Simulation summary

Ag1 W6(10-10) slab (R-3, #148), film thickness 6.9 Å by optB88-vdW → workfunction 4.8 eV